formula & system & method & remark & result \\
\hline
chlorine-terminated m-HfO$_2$(-111) with a Cl surface density of 9.2 nm⁻² & ligand transfer Cl* + Htfac → tfac* + HCl (tfac = trifluoroacetylacetonate), which hands tfac to a top Hf atom (originally bonded to 4 O and 3 Cl), in-plane supercell area: 1.31 nm2 & r2SCAN+rVV10 & this method missed its lab check on barriers; a far lower form of the product probably exists; a higher saddle may lie on the way; a lower path may exist; includes the strain of a crowded layer & reverse barrier (from the adsorbed products) 0.71 eV \\
originally bare, Si–O–Si-bridged α-quartz SiO$_2$(0001) to which HF has been added at 4.9 per nm² & recoil ejection of Si(OH)2 from the surface, E$_{recoil}$ = 19.47 eV applied to Si(OH)$_2$ as a whole along the outward surface normal, 2 Si-O surface bonds, Si 1.32 Å below the topmost atom, 1.44 nm² cell, 0 K, single trajectory, desorbing fragment = kicked atoms and any ligands dragged along, minus those lost & r2SCAN molecular dynamics & - & rise of the departing fragment (at 6.94 fs) 0.53 Å; rise of the departing fragment (at 14.11 fs) 1.01 Å; rise of the departing fragment (at 23.1 fs) 1.52 Å; rise of the departing fragment (at 34.56 fs) 2.01 Å; rise of the departing fragment (at 54.28 fs) 2.50 Å; rise of the departing fragment (at 81.61 fs) 3.01 Å \\